formula; symmetry; system; theory; result
TaW2Ag; Fm-3m, no. 225; -; r2SCAN+SOC; mean density of states in a window of roughly ±0.2 eV centred on EF 0.942 states/eV per atom
CoGaGe; P4/nmm; +1.2% biaxial strain in the (001) plane; rSCAN; "mean density of states in a window of roughly ±0.2 eV centred on EF 0.312 states/eV per atom; degree of spin polarisation around EF 10.99 %; maximum atom-resolved spin moment 0.733 Bohr magnetons"
Hf2Zr2CN3; R-3m, no. 166; -; r²SCAN; mean density of states in a window of roughly ±0.2 eV centred on EF 0.286 states/eV per atom
potarite (PdHg); P4/mmm, no. 123; -; PBEsol; "mean density of states in a window of roughly ±0.2 eV centred on EF 0.267 states/eV per atom; ⟨vF⟩ 10.03 10⁵ m/s"